- Ca2LaSc (P4mm, tetragonal): rMS-RPBEl density of states within about 0.2 eV of the Fermi level 1.138 states/eV per atom
- Sc4Co (I4/m, tetragonal), +1% biaxial strain parallel to (100), zero out-of-plane strain: MS0 density of states within about 0.2 eV of the Fermi level 1.105 states/eV per atom
- MoCo3 (Pmmn, orthorhombic): DFT (r2SCAN) density of states within about 0.2 eV of the Fermi level 0.643 states/eV per atom, spin polarisation near the Fermi level -9.68 %, largest spin moment on one atom 1.328 μB
- TiRhZn (C2/c): SG4 density of states within about 0.2 eV of the Fermi level 0.625 states/eV per atom